DFT results

Q: What does r2SCAN+rVV10 give for rhombohedral Na3SnS3 (R-3, No. 148)?
A: The net magnetization is 0.0 Bohr magnetons per atom.

Task: estimate the scattering in proportion to the density of states in r2SCAN with spin-orbit coupling result for monoclinic mercury titanate (C2/m, No. 12) (temperature: 300, doping: 20).
Answer: thermoelectric power for 10²⁰ electrons/cm³ at 300 K assuming a relaxation time inversely proportional to the density of states -110 μV K⁻¹ and S (p = 10²⁰ cm⁻³, T = 300 K, τ⁻¹ ∝ DOS) 304 μV K⁻¹